formula, space group, functional, remark, formation energy from the elements [eV/atom]
Y2ZrC3, #139, BEEF-vdW, -, -0.33
Hg4STe3, #160, r2SCAN, -, -0.18
BaSrAsI, #160, LDA, -, -1.62
Zn6S5Se, #160, LDA, doubtful: it includes the strain energy of another functional's geometry, -0.84
Zr4PdAu, #123, BEEF-vdW, -, -0.44
PbTiAlSnO6, #6, OFR2, -, -2.21
Ta3Mo5, #65, r2SCAN+SOC, -, -0.17
NaLiSe, #129, LDA, -, -1.20
Rh6SnSb, #225, PET-OMat-S (machine-learned potential), -, -0.24
SrZnSi, I41md, rSCAN, doubtful: it includes the strain energy of another functional's geometry, -0.42
La2AgAuO6, #6, LDA, -, -2.22
Al6Ge5, R-3c, HSE06, -, 0.03
Au2AgCu, P4/mmm, PBEsol, -, -0.06
YAgOS, #166, SevenNet-l3i5 (machine-learned potential), -, -1.93
YTeCl, P4/nmm, vdW-DF2, -, -1.89
La2Au2SbP, #156, r2SCAN, -, -1.07